First-principles data

crystal & space group & case & method & remark & result \\
\hline
ordered Cd0.25Zn0.75Te & I-42m & - & an optimally tuned hybrid (PBE-based, with a spin-orbit correction) & - & theoretical difference between the minimum direct gap and the fundamental gap with the optimally tuned hybrid functional 0.00 eV \\
K2LiAsO4 & P212121 & - & GGA-PBEsol & - & shear elastic modulus 12 GPa; Young's modulus 31 GPa \\
Be3 O7 Si2 & P2_1 & temperature: 300 & Boltzmann equation in r2SCAN & - & isotropic average of the lattice thermal conductivity at 300 K at the r2SCAN level 38.5 W m-1 K-1; lattice contribution to the thermal conductivity along the least conducting axis at 300 K, calculated by solving the BTE with the r²SCAN functional 28.10 W m-1 K-1; lattice thermal conductivity anisotropy ratio κ_max/κ_min at 300 K (BTE, r2SCAN) 1.85; average phonon linewidth-to-frequency ratio at 300 K from the Boltzmann transport equation with r2SCAN 0.40 %; Wigner coherence term as a fraction of the total lattice thermal conductivity at 300 K (r2SCAN, Boltzmann transport) 1.00 % \\
O8 Pb1 Sn1 W2 & C2 & - & r2SCAN+rVV10 & - & heat of formation -2.0 eV atom⁻¹ \\
O6 Ti1 V2 & Amm2 & - & HSEsol & the magnetic order is undecided & largest atomic magnetic moment 0.78 μB; μ_0M_s 0.00 T; E(lowest non-FM order) − E(FM) -1 meV per magnetic atom \\
Na2NiF4 & Pbam & - & HSE06 & - & theoretical direct band gap 6.30 eV \\
MgIn2O4 & Imma & - & r²SCAN & - & average volume per atom 13 Å³ per atom \\
CsZnP & Cmce & temperature: 300 & r2SCAN+rVV10 & - & lattice thermal conductivity κL in the c direction at 300 K from the phonon BTE with the r2SCAN functional 1.77 W m-1 K-1 \\
B1 Co1 O3 & R-3c & - & GLLB-SC & - & theoretical minimum direct gap minus fundamental gap from GLLB-SC 0.07 eV \\
Fr1 Nb3 O8 & R-3c & - & HSE06 & - & theoretical direct band gap 4.22 eV; theoretical Eg (with SOC) 4.19 eV; theoretical density 4.48 g cm⁻³; decomposition energy ΔEd (compound minus competing phases) 53 meV atom⁻¹ \\
Nb2 O6 V1 & P4_2/mnm & - & Meep, on r2SCAN+U with the gap of HSE06 & - & wire-grid PER at 193 nm 29.0 dB; wire-grid transmission for the passed polarisation at 193 nm 27 % \\
Cu1 Mn2 Re7 & P-6m2 & - & r²SCAN & - & average volume per atom 14 Å³ per atom \\
Ba1 Ca1 Cd6 Mg1 P6 & P312 & - & HSE06 & - & theoretical electronic band gap 0.8 eV \\
Cu2 O11 Ta4 & C2/c & - & r2SCAN+U & - & theoretical density 8.17 g cm⁻³; decomposition energy ΔEd (compound minus competing phases) 22 meV atom⁻¹ \\
CuPt-ordered Ga0.5Al0.5As & - & - & r²SCAN & - & shear elastic modulus 46 GPa; Young's modulus 115 GPa \\
Cs3 F6 Sb1 & R3 & gap: G0W0 & G0W0@r2SCAN & - & theoretical minimum direct G0W0 band gap without excitonic effects 7.79 eV \\
Fe1 O5 P1 Zn1 & Cc & - & r2SCAN+U & - & largest atomic magnetic moment 3.92 μB; μ_0M_s 0.00 T; E(lowest non-FM order) − E(FM) -112 meV per magnetic atom \\
S3 Sb1 Sc1 & Pnma & - & r2SCAN+rVV10 & - & net magnetic moment μ 0.0 Bohr magnetons per atom \\
O2 Pt1 Sr1 & Pmmm & (210)-oriented surface & r²SCAN & - & surface formation energy 0.7 J/m^2 \\
Co1 Fe1 Ni2 & P4/mmm & (111)-oriented surface & r²SCAN & - & work function Φ 4.9 eV \\
O4 Sc3 & I-43m & - & r²SCAN & - & theoretical density 3.76 g cm⁻³; decomposition energy ΔEd (compound minus competing phases) 161 meV atom⁻¹; crystal binding energy relative to isolated atoms 6.86 eV atom⁻¹; total DOS at the Fermi energy 0.36 per eV per atom \\
Be2 In1 Li1 Te4 & I-4 & - & r2SCAN+rVV10 with the gap of HSE06, with independent particles & - & max. principal optical refractive index extrapolated to zero photon energy 2.69; Wemple–DiDomenico oscillator energy 4.8 eV \\
O5 Si1 W1 & Pnma & (301)-oriented surface & r²SCAN & - & surface formation energy 0.9 J/m^2 \\
Cd1 Ce2 N2 Se2 & P4_2/nmc & - & r²SCAN & - & lattice thermal conductivity along the most conductive direction at 300 K (BTE, r2SCAN) 7.10 W m-1 K-1 \\